Calculated properties

initially clean amorphous HfO₂ with 5.0 O atoms per nm² each replaced by 2 Cl (surface unit cell of 1.20 nm²) was studied in r2SCAN+rVV10 (remark: a rebuilt layer, which a real surface needn't reach; from a provisional projection; one patch of a glass that a learned potential made), where its arithmetic mean of the Cl-Hf ICOHP over added Cl atoms bonded to 2 Hf equals -3.27 eV and its ICOBI-derived mean bond order of Cl–Hf bonds formed by added Cl having 2 Hf in the first coordination shell equals 0.48.